According to r²SCAN, a neutral Ta vacancy in TiTaRu6 (P4/mmm) (32-atom cell) has an avg. 1NN radial relaxation around the defect (+ outward, − inward) of -0.090 Å and a largest displacement of a host atom of 0.112 Å.

According to HSE06, a TaNiGa(10-10) slab (P-62m) (21.7 Å thick layer) has a work function φ of 4.33 eV.

At the PBEsol level, a ZrNiSi(100) slab (Imm2) (3.9 Å thick layer) shows a work function φ of 4.39 eV.

According to vdW-DF-C09, Y2NiAl4Si2 (I4/mmm) has a density of states within about 0.4 eV of the Fermi energy of 0.330 states/eV per atom.

According to PBEsol, a neutral Ni_{Ta} center (site 2 of 2) in Ta3NiS6 (P6322) (relative to the pure elements, supercell of 40 atoms) has a defect formation energy of 3.56 eV.

At the r²SCAN level, a Nb5Cr(010) slab (Cmmm) (20.0 Å thick layer) shows a surface energy σ of 2.17 J/m^2.

According to mTASK, a Se_{Si} center in 1T-SiTe2 (P-3m1) (25% Se doping) has a density of states within about 0.4 eV of the Fermi energy of 0.208 states/eV per atom.

At the r²SCAN level, Ba3Pd2Cd2 (Immm) shows a cell length a of 4.557 Å, a lattice parameter b of 4.711 Å, a c of 21.22 Å, a density of 6.194 g cm⁻³, an average nearest-neighbor distance of 3.079 Å and an average distance d_avg from Ba to the 7 nearest atoms of 3.484 Å.

At the vdW-DF3-opt1 level, a SrMgZnGa2(100) slab (I-4m2) (6.5 Å thick layer) shows a work function φ of 3.67 eV.

According to r²SCAN, a LaCN2F(100) slab (Cmcm) (7.7 Å thick layer) has a surface energy σ of 0.71 J/m^2.

At the r²SCAN level, a neutral Va_{Au} center in Pd6AuSb2 (C2/m) (relative to the pure elements, supercell of 36 atoms) shows a defect formation energy of -0.09 eV.

According to r²SCAN, a Nb5Ru6Pd(010) slab (Immm) (10.1 Å thick layer) has an average nearest-neighbor distance of 2.576 Å, a distance between the top and bottom atomic planes of the slab of 9.482 Å and a shortest interatomic distance d_min of 2.476 Å.

At the rVV10 level, InSb5Te9 (P3m1) shows a formation enthalpy of -0.14 eV atom⁻¹.

At the PBEsol level, an AgAl(100) slab (C2/m) (4.1 Å thick layer) shows a surface energy σ of 1.21 J/m^2.

At the PET-OMat-S (machine-learned potential) level, SrPt4P6 (C2/c) shows a cell volume per atom of 17.7 Å³/atom.

At the PBEsol+D3(BJ) level, a Cu2HgSiS2Se2(110) slab (Fmm2) (5.6 Å thick layer) (remark: doubtful: it includes the strain energy of another functional's geometry) shows a surface energy σ of 0.78 J/m^2.

According to r²SCAN, a Ni_{Pt} center in MgPtIn4 (I4/mcm) (sublattice concentration 1/4) has a density of states within about 0.4 eV of the Fermi energy of 0.371 states/eV per atom.

At the PBEsol level, a Ca2AsH(100) slab (P4/nmm) (10.9 Å thick layer) shows an electron affinity χ of 1.93 eV.

At the HSE06 level, a Ti2Ge(001) slab (I4/mmm) (7.1 Å thick layer) (remark: doubtful: it includes the strain energy of another functional's geometry) shows a surface energy σ of 1.70 J/m^2.

According to rev-vdW-DF2, a neutral Va_{W} center (next to 6 Mo and 2 W) in Nb2W3Mo2 (R-3m) (relative to the pure elements, supercell of 28 atoms) (remark: doubtful: it includes the strain energy of another functional's geometry) has a defect formation energy of 4.49 eV.

According to LDA, Y5PtAu4 (P4/mmm) has a density of states within about 0.2 eV of the Fermi energy of 0.624 states/eV per atom.

At the r²SCAN level, a (11-20)-oriented slab of BaCdOS (approximately 8 Å thick, indexed in the unit cell of the ordered structure) shows an electron affinity χ of 2.17 eV.

According to AM05, ZrNbV4Ir2 (Pm) has a density of states within about 0.4 eV of the Fermi energy of 0.871 states/eV per atom.

At the HSE06 level, a neutral Na vacancy (site 2 of 2) in Na2LaYSe4 (P2/m) (32-atom cell) shows a calculated largest eigenvalue gap in the neighborhood of the Fermi level of 2.774 eV and a calculated gap between the highest occupied and lowest unoccupied levels of 0.000 eV.